With r²SCAN, we obtain for the (201) surface of CaMnZnP2 (P21/m) an E_surf of 0.64 J/m2.